We ran r2SCAN molecular dynamics on the recoil ejection of Cl from the surface of pristine NiAl(110) after an uptake of 4.3 Cl atoms nm⁻² (kick along the outward normal to the Cl atom, which has 1 Cl-Ni and 1 Cl-Al bonds to the surface and is outermost, 0.92 nm² cell at 0 K, one trajectory after a recoil of 4.006 eV) and found that its kinetic energy of Cl along the surface normal at t = 13.01 fs is 3.30 eV, its kinetic energy of Cl along the surface normal at t = 24.18 fs is 2.54 eV, its kinetic energy of Cl along the surface normal at t = 39.81 fs is 1.77 eV, its kinetic energy of Cl along the surface normal at t = 55.18 fs is 1.30 eV, its kinetic energy of Cl along the surface normal at t = 76.79 fs is 0.93 eV and its kinetic energy of Cl along the surface normal at t = 100.16 fs is 0.78 eV.

We ran r2SCAN molecular dynamics on the recoil ejection of Cl from the surface of initially clean Mo(100) surface with Cl at a coverage of 20.2 × 10¹⁴ cm⁻² (Cl coordinated to 1 Mo of the surface and sitting 2.27 Å below the top atom, one run after a 5.484 eV kick straight out along the normal, lateral cell area 0.79 nm², 0 K) and found that its kinetic energy of Cl along the surface normal at t = 80.87 fs is 2.16 eV, its kinetic energy of Cl along the surface normal at t = 96.6 fs is 1.75 eV, its kinetic energy of Cl along the surface normal at t = 113.69 fs is 1.42 eV, its kinetic energy of Cl along the surface normal at t = 132.02 fs is 1.20 eV and its kinetic energy of Cl along the surface normal at t = 151.3 fs is 1.07 eV.

When the recoil ejection of Cl from the surface of restructured form of amorphous SiO2 with OH, subsequently with OH swapped for Cl at 0.7/nm² (Cl coordinated to 1 Si of the surface and sitting 0.81 Å below the top atom, one run after a 6.207 eV kick straight out along the normal, lateral cell area 1.45 nm², 0 K) is calculated with r2SCAN molecular dynamics (remark: a learned potential made the glass), the kinetic energy of Cl along the surface normal at t = 10.3 fs is 4.98 eV, the kinetic energy of Cl along the surface normal at t = 19.3 fs is 3.60 eV, the kinetic energy of Cl along the surface normal at t = 32.8 fs is 2.09 eV, the kinetic energy of Cl along the surface normal at t = 49.3 fs is 1.13 eV, the kinetic energy of Cl along the surface normal at t = 73.3 fs is 0.62 eV and the kinetic energy of Cl along the surface normal at t = 104.8 fs is 0.38 eV.